Computed values

At the MACE-MPA-0 (machine-learned potential) level, Hf1 Nb3 O8 (Immm) shows a lowest optical phonon at the zone centre (negative if imaginary) of 69.32 cm⁻¹.

According to PBE+U, Eu3In4Si6 (P-3m1) has a largest spin moment on one atom of 6.720 μB.

According to r2SCAN+rVV10, Ni7AuIn4 (P2/m) (+1.5% shear strain between [100] and [010]) has a density of states within about 0.4 eV of the Fermi level of 0.668 states/eV per atom.

According to SevenNet-l3i5 (machine-learned potential), Ce2 O6 Sn1 (P-3m1) has a volume of 13 Å³/atom.